Formula; Symmetry; System; Theory; Result
Pa5Si3; P63/mcm, #193; -; r²SCAN; volume 22.9 Å³ per atom
CaPdP; P-6m2, #187; wavelength: 800, thickness: 10; PBEsol; "least plasma energy over polarisations 2.82 eV; width of the clear window above the lowest plasmon 0.00 eV; reflectance at 800 nm 47 %; plasmonic quality −ε1/ε2 at 800 nm 0.18; lightness L* 74; redness a* 2"